Simulation summary

[r²SCAN] Ta (P42/mnm), He trapped at a vacancy, the lowest of the inequivalent Ta sites, vacancies in equilibrium, under 1 bar of He, if no compound forms (remark: not checked against measurements): log10 of the solubility in He atoms per host atom (100 °C) = -72.6, log10 of the solubility in He atoms per host atom (400 °C) = -43.1, log10 of the solubility in He atoms per host atom (800 °C) = -29.3